Ge2 Pd1 Pt3 Si2 (Pm) | DFT-PBEsol | mean atomic volume: 15 Å³/atom
ordered In0.5Ga0.5Se, sheet, fixed InGaS2 cell | PBEsol+D3 (remark: doubtful) | E_vac − E_CBM: 3.8 eV
K2 O3 Ti1 (Immm) | PBE+U | electron effective mass m*: 0.99 m_0
In1 Sb1 Se1 Te2, sheet | MACE-MPA-0+D3(BJ) (machine-learned potential) | formation energy: -0.2 eV atom⁻¹